Computed values

Within r2SCAN meta-GGA, PtGa [Pm-3m, No. 221] is found to have a density of states within about 0.4 eV of the Fermi level of 0.389 states/eV per atom and a highest zone-centre vibration of the computed cell of 175.9 cm⁻¹.
V2Se3Te [P-6m2, No. 187] was studied in DFT-LDA, where its density of states within about 0.4 eV of the Fermi level equals 0.723 states/eV per atom, its spin polarisation near the Fermi level equals -11.70 % and its largest spin moment on one atom equals 0.683 μB.
Within DFT-LDA, Pd3LiAg2O6 [P2/m, No. 10] is found to have a density of states within about 0.4 eV of the Fermi level of 0.375 states/eV per atom.
Within r2SCAN meta-GGA, HfMnFe6Al4 [C2/m] (remark: doubtful: it relaxed to a cell whose proportions differ from the given one's by over 8%) is found to have a density of states within about 0.4 eV of the Fermi level of 0.674 states/eV per atom, a spin polarisation near the Fermi level of -47.15 %, a shear modulus (Hill average) of 62.80 GPa, a Young's modulus (Hill average) of 159.3 GPa, a highest zone-centre vibration of the computed cell of 372.9 cm⁻¹ and a largest spin moment on one atom of 3.413 μB.